## intermetallic Sr5Al9 in R-3m, (10-11) face, Sr termination above Sr and Al
DFT (r2SCAN) results
work function: 2.39 eV

## PrNiGe2 in Cmcm, (010) surface, ending in Ge over Pr
DFT (r2SCAN) results
work function: 4.53 eV

## intermetallic CaAu3Ga in Pa-3, (1 1 1) face, 3 Au termination above 3 Ca
DFT (r2SCAN) results
work function: 3.49 eV

## MgMo2Si2 in P4/mbm, (110) surface, ending in half a plane of Mg over Mo
DFT (r2SCAN) results
work function: 3.75 eV

## Cu5Sc5O13 (copper scandium oxide) in P1, (2 1 1) face, O termination above O and 3 O
DFT (r2SCAN) results
work function: 5.25 eV

## intermetallic V7Sn in I4/mmm, (1 1 0) face, 4 V termination above V3Sn
DFT (r2SCAN) results
work function: 3.78 eV

## intermetallic Sr3Ga3Al in C2/m, (0 0 1) face, Sr termination above Al
DFT (r2SCAN) results
work function: 2.52 eV

## Ru2MnGe (ruthenium manganese germanide) in Fm-3m, (1 1 1) face, a half layer of Ru termination above Mn
DFT (r2SCAN) results
work function: 4.28 eV

## In3Te4 (indium telluride) in R-3m, (10-14) face, a half layer of In termination above Te
r2SCAN+rVV10 results
work function: 4.65 eV

## Ni7B3 (nickel boride) in P63mc, (0001) face, 3 B termination above 3 Ni
DFT (r2SCAN) results
work function: 5.38 eV

## intermetallic LaCu2In in Fm-3m, (1 0 0) face, a half layer of Cu termination above LaIn
DFT (r2SCAN) results
work function: 3.82 eV

## Sc5Pd4Si6 (scandium palladium silicide) in Immm, (0 1 1) face, ScSi termination above Sc
DFT (r2SCAN) results
work function: 3.20 eV